Simulation summary

InGaZnO4 in the amorphous state, 24 Ga atoms, defect-free, quenched sample 7
functional: HSE06 on r2SCAN geometries
remark: such values missed their lab check; a learned potential made the glass
absolute gallium-71 quadrupolar coupling C_Q averaged over all gallium atoms: 15.0 MHz
mean absolute ⁷¹Ga quadrupolar coupling constant C_Q over the 15 sites coordinated by 4 O atoms: 14.2 MHz
mean absolute ⁷¹Ga quadrupolar coupling constant C_Q over the 8 sites coordinated by 5 O atoms: 16.6 MHz